Simulation summary

Crystal  Symmetry  Case  Method  Remark  Result
orthorhombic Zn$_{2}$SiO$_{4}$  Pbam, no. 55  (010) facet, t$_{film}$ = 14.0 Å  LDA  -  ionization potential 5.77 eV
orthorhombic ordered Zr$_{0.75}$Ti$_{0.25}$Se$_{2}$  Pmm2, no. 25  sheet, 1-layer slab  HSE03  doubtful  electron affinity χ 5.13 eV
MnP-type PdGe  Pnma, no. 62  -  r2SCAN+rVV10  doubtful: it includes the strain energy of another functional's geometry  formation enthalpy -0.44 eV/atom
cubic LaB$_{6}$  Pm-3m, no. 221  (111) facet, t$_{film}$ = 4.8 Å  r2SCAN+rVV10  -  electron affinity χ 3.83 eV